Simulation summary

α-quartz GeO2 (P3121), Y on Ge's site, charge 0, spin 1/2, about C1 symmetry
functional: HSE06
remark: a lower, rearranged state exists
spin population summed over all Ge atoms: -0.01 electrons
spin population summed over all O atoms: 1.02 electrons
spin population summed over all Y atoms: -0.01 electrons